First-principles data

## TiN(111), with a full layer of O in the places of the next N, and H on one O in three versus methylated amorphous SiO2 (a model of SiOCH), with 2.8 Si-CH3 and 1.4 OH per nm², initial uptake of bis(ethylcyclopentadienyl)ruthenium after the inhibitor (dimethylamino)trimethylsilane (100 Pa; a full layer wherever it stays), gas-phase precursor at a pressure of 10 Pa
transition-state theory on r2SCAN+rVV10 (no better than guessing on published processes) results
remark: this method missed its lab check on sticking probabilities; first steps on ideal surfaces, not a film's selectivity; one patch of a glass that a learned potential made; the limits are for a further step that takes 1 s or no time; the slab may have a lower form; this approach missed its lab check on selectivity; uptake on oxidised TiN is rough
lower-bound estimate of the decadic logarithm of the uptake-rate ratio of oxidised TiN to SiOCH at 150 °C: 12.3
upper limit of log10 of the uptake rate on oxidised TiN over that on SiOCH at 150 °C: 28.9